First-principles data

r2SCAN predicts that tetragonal indium(I) fluoride in P4/nmm has a D_calc of 5.58 g/cm³, a cohesive energy Ec of 3.49 eV/atom and a density of states at the Fermi energy of 0.018 per eV per atom.
r2SCAN predicts that trigonal Al4Cr4NbV3 in P-3m1 (remark: the magnetic order is undecided) has a net magnetization of 0.04 Bohr magnetons per atom.
r2SCAN+rVV10 predicts that monoclinic FeMnSe3Sn in Pm (remark: the magnetic order is undecided) has a largest atomic magnetic moment of 4.39 μ_B, a magnetisation μ0M of 0.00 T, an unsigned degree of spin polarisation at EF of 3 % and an energy of the lowest non-ferromagnetic order relative to the ferromagnetic state of -119 meV per magnetic atom.
r2SCAN predicts that monoclinic AgF4Li in C2/c has a V/N of 12.0 Å^3/atom.
r2SCAN gives orthorhombic Fe10Nb3Sn5Ti2 in Immm a net magnetization of 0.00 Bohr magnetons per atom.
r2SCAN+rVV10 predicts that triclinic As2Au2Ni in P-1 has a net magnetization of 0.00 Bohr magnetons per atom.
r2SCAN+rVV10 gives orthorhombic P2PtTi3 in Cmcm a V/N of 15.6 Å^3/atom.
r2SCAN+DMFT at 600 K with a fixed double counting, paramagnetic predicts that Mo3Mn in P4/nmm (double counting: fixed, bands: r2scan, kelvin: 600) has a gap in the paramagnetic DMFT spectral function of 0.0 eV, a DMFT long-time local moment along one axis in the paramagnetic state, maximum over sites of 2.05 μ_B and a maximum instantaneous local moment along a single axis (DMFT) of 2.76 μ_B.
HSE06 predicts that wolframite-type manganese(II) molybdate has a calculated bandgap of 2.25 eV.
r2SCAN gives monoclinic Cu3GaO6 in C2/m a D_calc of 5.81 g/cm³, an energy above the lowest-energy combination of other phases of 151 meV per atom and a cohesive energy Ec of 4.00 eV/atom.
r2SCAN gives cubic CaH6RuSr in F-43m a first-step weight loss due to H2 release of 1.29 %.
r2SCAN predicts that Zr9C in P-3m1 has a D_calc of 6.36 g/cm³, an energy above the lowest-energy combination of other phases of 23 meV per atom, a cohesive energy Ec of 6.08 eV/atom and a density of states at the Fermi energy of 0.67 per eV per atom.
r2SCAN+rVV10 predicts that BaIn2BiSb in P21/m (remark: without spin-orbit coupling) has a calculated bandgap of 0.15 eV.
r2SCAN+U predicts that TiNb2O4 in Amm2 has a formation energy per atom of -2.71 eV/atom.
r2SCAN gives tetragonal MnN4VZn3 in P-421m a D_calc of 5.60 g/cm³, an energy above the lowest-energy combination of other phases of 84 meV per atom, a cohesive energy Ec of 3.94 eV/atom and a density of states at the Fermi energy of 0.09 per eV per atom.
SCAN predicts that hexagonal BaCaSi in P-62m has a net magnetization of 0.00 Bohr magnetons per atom.